First-principles data

* monoclinic Sc$_3$PTe$_2$ (C2/c): r2SCAN meta-GGA states at the Fermi level 0.60 per eV per atom
* orthorhombic Zr$_3$TiAs$_2$ (Immm): r2SCAN meta-GGA states at the Fermi level 0.39 per eV per atom
* tetragonal CaLa$_{12}$In$_3$ (P4/mmm): r2SCAN meta-GGA states at the Fermi level 1.27 per eV per atom
* hexagonal Sc$_4$As$_3$Te (P6$_3$/mmc): r2SCAN meta-GGA states at the Fermi level 0.23 per eV per atom